Computed values

When interstitial Ru in monoclinic HfO2 (P21/c) (net spin 2 μB at charge +2 and 1 μB at charge +1) is calculated with HISS (remark: the spin is unsure; the host also self-traps holes; such values missed their lab check), the spectral width of the emission at T = 0 K (h⁺ capture, initial q = +1) is 0.53 eV.

When Zn_Si-C_Si in diamond cubic Si (net magnetization 1 μB (q = -1), 0 μB (q = -2)) is calculated with HISS (remark: such values missed their lab check), the FWHM at 0 K of the luminescence from electron capture by a centre of charge -1 is 0.19 eV and the spectral width of the emission at T = 0 K (h⁺ capture, initial q = -2) is 0.16 eV.

We ran HISS on H_i-V_Ga in wurtzite GaN (P6_3mc, hexagonal) (net magnetization 2 μB (q = 0), 1 μB (q = -1)) (remark: the spin is unsure; such values missed their lab check) and found that its FWHM at 0 K of the luminescence from electron capture by a centre of charge 0 is 0.44 eV and its spectral width of the emission at T = 0 K (h⁺ capture, initial q = -1) is 0.42 eV.

When Cd_Si in 4H-SiC (hexagonal Si site, spin moment 1 μB in charge state -1 and 0 μB in charge state -2) is calculated with DFT-HSE06 (remark: such values missed their lab check), the FWHM at 0 K of the luminescence from electron capture by a centre of charge -1 is 0.38 eV and the spectral width of the emission at T = 0 K (h⁺ capture, initial q = -2) is 0.34 eV.